r2SCAN+rVV10 gives the Ta$_2$BP(11$\bar{2}$0) surface (space group R$\bar{3}$m, #166) (5.0 Å film) an E$_{surf}$ of 2.84 J/m².

PET-OMat-S (machine-learned potential) gives the CaF2-type cobalt disilicide(1 1 0) surface (7.6 Å film) an E$_{surf}$ of 1.62 J/m².

revPBE+D3 predicts that the InGa$_2$Sb$_3$(11$\bar{2}$0) surface (space group P3m1, #156) (6.6 Å film) (remark: doubtful: it includes the strain energy of another functional's geometry) has an E$_{surf}$ of 0.64 J/m².

SevenNet-l3i5 (machine-learned potential) gives the GeSiCSn(11$\bar{2}$0) surface (space group R3m, #160) (7.5 Å film) an E$_{surf}$ of 0.90 J/m².

LDA (VWN) gives the 4H-copper(0001) surface (14.5 Å film) (remark: doubtful: it includes the strain energy of another functional's geometry) an E$_{surf}$ of 1.81 J/m². When Cu (Fm-3m) is measured, the mean surface energy is 1.78 J/m².

SevenNet-0 (machine-learned potential) predicts that the (10-10) surface of ZrTaC2 (space group R-3m) (4.6 Å film) has an E$_{surf}$ of 3.50 J/m².

MACE-MPA-0 (machine-learned potential) gives the Heusler TiCo$_2$Sn(1 1 0) surface (8.5 Å film) an E$_{surf}$ of 1.59 J/m².

WC predicts that the ordered Sc$_{0.5}$Al$_{0.5}$N(11$\bar{2}$0) surface (space group P3m1, #156) (8.3 Å film) (remark: doubtful: it includes the strain energy of another functional's geometry) has an E$_{surf}$ of 1.68 J/m².

r2SCAN+D3(BJ)-ATM predicts that the GeSiN$_2$O(0 0 1) surface (space group P2$_1$, #4) (19.2 Å film) has an E$_{surf}$ of 1.80 J/m².

r2SCAN meta-GGA predicts that the delta-tungsten mononitride(11$\bar{2}$0) surface (10.0 Å film) has an E$_{surf}$ of 1.86 J/m².

MACE-MPA-0 (machine-learned potential) gives the (0001) surface of Ag3AuS2 (space group R32) (5.5 Å film) an E$_{surf}$ of 0.59 J/m².

DFT-LDA gives the L12 Pd$_3$Sn(1 1 1) surface (9.2 Å film) (remark: doubtful: it includes the strain energy of another functional's geometry) an E$_{surf}$ of 1.57 J/m².

PET-MAD-S 1.6 (machine-learned potential) gives the dititanium carbide(11$\bar{2}$0) surface (space group R$\bar{3}$m, #166) (4.6 Å film) an E$_{surf}$ of 3.17 J/m².

DFT (PBEsol) predicts that the BiSbSe$_3$(0 1 0) surface (space group Cc, #9) (14.9 Å film) has an E$_{surf}$ of 0.18 J/m².

DFT (PBEsol) predicts that the (100) surface of InGa2PAs2 (space group Imm2) (8.1 Å film) has an E$_{surf}$ of 0.67 J/m².

r2SCAN meta-GGA predicts that the (100) surface of YMnAl (space group P4/nmm) (6.3 Å film) (remark: doubtful: it includes the strain energy of another functional's geometry) has an E$_{surf}$ of 1.44 J/m².

DFT (PBE) gives the (11-20) surface of hcp Rh (space group P63/mmc) (9.5 Å film) an E$_{surf}$ of 2.42 J/m².

DFT (PBEsol) gives the tungsten(1 1 0) surface (6.7 Å film) an E$_{surf}$ of 3.68 J/m². Experiment gives W (Im-3m) a mean surface energy of 2.9 J/m² (crystal-vapour).

PET-MAD-S 1.6 (machine-learned potential) predicts that the B2 cobalt aluminide(1 1 0) surface (space group Pm$\bar{3}$m, #221) (8.1 Å film) has an E$_{surf}$ of 2.43 J/m².

MACE-MPA-0 (machine-learned potential) gives the (100) surface of RuNiGe2 (space group P21) (14.3 Å film) an E$_{surf}$ of 1.18 J/m².

EAM (force field) gives the hcp cobalt(0001) surface (space group P6$_3$/mmc, #194) (9.9 Å film) an E$_{surf}$ of 1.97 J/m². As measured, Co (β (HCP), P63/mmc) has a mean surface energy of 2.1 J/m².

PET-MAD-S 1.6 (machine-learned potential) predicts that the (010) surface of ZrTiNb2N4 (space group C2/m) (4.7 Å film) has an E$_{surf}$ of 2.75 J/m².

DFT (PBE) gives the (010) surface of SnGeSb2Te5 (space group Cm) (9.3 Å film) an E$_{surf}$ of 0.18 J/m².

rev-vdW-DF2 gives the niobium arsenide(1 0 0) surface (space group I4$_1$md, #109) (3.4 Å film) (remark: doubtful: it includes the strain energy of another functional's geometry) an E$_{surf}$ of 1.94 J/m².